Calculated properties

At the DFT-r2SCAN level, hexagonal NaTaSe2 (P63/mmc) shows a magnetization M of 0.00 μ_B/atom.
At the DFT-r2SCAN level, YBiXe2F6 (Fm-3m) shows a magnetization M of 0.00 μ_B/atom.
According to r²SCAN+rVV10, trigonal ordered HfGeTe2.5Se0.5 (P3m1) has a magnetization M of 0.00 μ_B/atom.
According to DFT-PBEsol, hexagonal BaCN2 (P63/mmc) has a magnetization M of 0.00 μ_B/atom.
At the r²SCAN+rVV10 level, orthorhombic BaPb2S3 (Pmmn) shows a magnetization M of 0.00 μ_B/atom.
According to DFT-r2SCAN, cubic ZrRuH3 (Pm-3m) (remark: the magnetic order is undecided) has a magnetization M of 0.00 μ_B/atom.
According to r²SCAN+rVV10, trigonal Gd2SnBr2 (P-3m1) has a magnetization M of 0.00 μ_B/atom.
At the r²SCAN+rVV10 level, tetragonal ordered Cs0.5Li0.5Br0.5Cl0.5 (P4/nmm) shows a magnetization M of 0.00 μ_B/atom.
At the DFT-r2SCAN level, CuCoS4 (P21/c) (remark: the magnetic order is undecided) shows a magnetization M of 0.07 μ_B/atom.
According to r²SCAN+rVV10, orthorhombic ZrSnS3 (Pnma) has a magnetization M of 0.00 μ_B/atom.
At the DFT-r2SCAN level, orthorhombic ScSbO3 (Pnma) shows a magnetization M of 0.00 μ_B/atom.
According to DFT-r2SCAN, PaGeAs (P4/nmm) has a magnetization M of 0.00 μ_B/atom.
At the DFT-r2SCAN level, orthorhombic SrHfO3 (Pnma) shows a magnetization M of 0.00 μ_B/atom.
At the DFT-r2SCAN level, Sc(H2PO2)3 (R-3) shows a magnetization M of 0.00 μ_B/atom.
According to r²SCANh, AsP (P3m1) has a magnetization M of 0.00 μ_B/atom.
According to DFT-HSE06, hexagonal YHSe (P-6m2) has a magnetization M of 0.00 μ_B/atom.